Simulation summary

According to DD-PBE0 on HSE06 geometries, a substitutional Y impurity at the Ti site in anatase (TiO<sub>2</sub>) (charge 0, spin 1/2, about C2v symmetry, nucleus: O with 3 Ti at 1.91 to 2.00 Å, 2.67 Å from the atom with the most spin, mean of 4 alike) (remark: a lower, rearranged state exists; the sign means little, as η is near 1) has a ¹⁷O quadrupole coupling constant of 1.13 MHz.

According to r2SCAN on HSE06 geometries, N on O's site next to Sc on Hf's site in monoclinic HfO2 (space group P21/c) (charge -1, spin 1/2, on the O site with 4 Hf at a mean 2.20 Å, about C1 symmetry, nucleus: O with 4 Hf at 2.12 to 2.29 Å, 2.61 Å from the atom with the most spin) (remark: this charge is never the stable one; the sign means little, as η is near 1) has a ¹⁷O quadrupole coupling constant of -0.72 MHz.

At the DD-PBE0 on HSE06 geometries level, interstitial N in InGaZnO4 (space group P2/m) (Ga and Zn ordered in rows, charge 0, spin 1/2, about Cs symmetry, nucleus: O with 1 N at 1.34 Å and 2 In at 2.15 Å, 1.34 Å from the atom with the most spin) (remark: the sign means little, as η is near 1) shows a ¹⁷O quadrupole coupling constant of 10.7 MHz.

At the r2SCAN on HSE06 geometries level, the La-Hf pair (La<sub>Zr</sub>–Hf<sub>Zr</sub>) in monoclinic ZrO<sub>2</sub> (charge 0, spin 1/2, about C1 symmetry, nucleus: O with 1 Hf at 2.04 Å, 1 O at 2.11 Å, 1 Zr at 2.12 Å and 1 La at 2.38 Å, with the most spin) (remark: a lower, rearranged state exists) shows a ¹⁷O quadrupole coupling constant of -7.25 MHz and a Voronoi atomic spin population ρ of 0.453 electrons.

According to HSE, a substitutional Rh impurity at the Hf site in HfZrO<sub>4</sub> (space group Pc) (polar orthorhombic phase, Hf and Zr in alternate (001) planes, charge -2, spin 1/2, about C1 symmetry, nucleus: O with 2 Zr at 2.05 to 2.17 Å and 1 Hf at 2.09 Å, 2.64 Å from the atom with the most spin) (remark: the sign means little, as η is near 1) has a ¹⁷O quadrupole coupling constant of 1.51 MHz and an EFG asymmetry parameter η of 0.97.

At the r2SCAN on HSE06 geometries level, a substitutional vanadium impurity at the Hf site in HfSiO<sub>4</sub> (space group I4<sub>1</sub>/amd) (charge 0, spin 1/2, about D2d symmetry, nucleus: O with 1 Si at 1.63 Å and 2 Hf at 2.12 to 2.26 Å, 4.33 Å from the atom with the most spin, mean of 8 alike) (remark: the sign means little, as η is near 1) shows a ¹⁷O quadrupole coupling constant of -2.71 MHz.

According to r2SCAN on HSE06 geometries, Zn on Ge's site in rutile GeO2 (space group P42/mnm) (charge +1, spin 3/2, about C2h symmetry, nucleus: O with 3 Ge at 1.88 to 1.90 Å, 4.8 Å from the atom with the most spin, mean of 2 alike) has a ¹⁷O quadrupole coupling constant of 7.69 MHz and a Voronoi atomic spin population ρ of 0.022 electrons.

According to r2SCAN on HSE06 geometries, the Zr-Ca pair (Zr<sub>Al</sub>–Ca<sub>Al</sub>) in sapphire (Al<sub>2</sub>O<sub>3</sub>) (charge -1, spin 1/2, about C3 symmetry, nucleus: O with 2 Al at 1.81 to 1.82 Å, 1 Zr at 2.14 Å and 1 Ca at 2.29 Å, 2.14 Å from the atom with the most spin, mean of 3 alike) has a ¹⁷O quadrupole coupling constant of -3.41 MHz and a Voronoi atomic spin population ρ of 0.034 electrons.

According to r2SCAN on HSE06 geometries, the vacancy-Ge pair (Va<sub>Y</sub>–Ge<sub>Y</sub>) in cubic Y<sub>2</sub>O<sub>3</sub> (charge -1, spin 1/2, on the Y site with 6 O at a mean 2.28 Å and the Y site with 6 O at a mean 2.28 Å, about C1 symmetry, nucleus: O with 4 Y at 2.20 to 2.33 Å, 2.89 Å from the atom with the most spin) (remark: this charge is never the stable one) has a ¹⁷O quadrupole coupling constant of 0.86 MHz and a Voronoi atomic spin population ρ of 0.035 electrons.

At the r2SCAN on HSE06 geometries level, the Zn-Ca pair (Zn<sub>Ga</sub>–Ca<sub>Ga</sub>) in β-Ga<sub>2</sub>O<sub>3</sub> (charge -1, spin 1/2, on the Ga site with 4 O at a mean 1.84 Å and the Ga site with 6 O at a mean 2.00 Å, about C1 symmetry, nucleus: O with 1 Ga at 1.86 Å, 1 Zn at 1.97 Å and 1 Ca at 2.24 Å, with the most spin) shows a ¹⁷O quadrupole coupling constant of -10.7 MHz and a Voronoi atomic spin population ρ of 0.706 electrons.

At the r2SCAN on HSE06 geometries level, Co on La's site in hexagonal La2O3 (space group P-3m1) (charge +1, spin 5/2, about C3v symmetry, nucleus: O with 1 Co at 1.79 Å and 3 La at 2.62 to 2.70 Å, 1.79 Å from the atom with the most spin, mean of 3 alike) shows a ¹⁷O quadrupole coupling constant of 1.95 MHz and a Voronoi atomic spin population ρ of 0.457 electrons.